{"compound": "indium gallium zinc oxide", "space_group": "P2/m, no. 10", "system": "point defect O_{i}, cation-ordered cell, M = 0 μB at charge +2, M = 1 μB at charge +1", "method": "HSE06 hybrid DFT", "remark": "one vibration describes it poorly; from an extrapolated curve; such values missed their lab check", "HR factor, q = +2, starting at the q = +1 geometry": 47, "HR factor, q = +1, starting at the q = +2 geometry": 150}
{"compound": "quartz (silicon dioxide)", "space_group": "P3221, no. 154", "system": "point defect Na_{i}, total magnetization (μB): 1 for q = 0, 0 for q = -1, metastable minimum for q = -1", "method": "r2SCAN meta-GGA", "remark": "one charge is never the lowest (negative U); one vibration describes it poorly; from an extrapolated curve; such values missed their lab check", "HR factor, q = -1, starting at the q = 0 geometry": 30}
{"compound": "beta-trisilicon tetranitride", "system": "point defect Si_{i}, spin state with total moment 0 μB for defect charge -2 and 1 μB for defect charge -3", "method": "r2SCAN meta-GGA", "remark": "a lower electronic state was found; one vibration describes it poorly; from an extrapolated curve; such values missed their lab check", "HR factor, q = -3, starting at the q = -2 geometry": 8.1}
{"compound": "monoclinic hafnium dioxide", "space_group": "P21/c, no. 14", "system": "point defect W_{Hf}, total magnetization (μB): 2 for q = -2, 1 for q = -3, metastable minimum for q = -2", "method": "HISS", "remark": "one charge is never the lowest (negative U); the same atoms are lower as another defect; one vibration describes it poorly; such values missed their lab check", "HR factor, q = -2, starting at the q = -3 geometry": 51, "effective phonon energy ħΩ in charge state -2, along the -2/-3 configuration coordinate [meV]": 26, "effective phonon energy ħΩ in charge state -3, along the -2/-3 configuration coordinate [meV]": 31}